First-principles data

NbMoTe4 (No. 187), neutral interstitial molybdenum, pure-element reservoirs, 24-atom supercell by vdW-DF-cx (remark: doubtful: it includes the strain energy of another functional's geometry) → formation energy E_f 1.30 eV
Bi4S3Te3 (No. 8) by PBE+D3(BJ) → a 7.249 Å, unit-cell edge length b 4.188 Å, cell length c 19.43 Å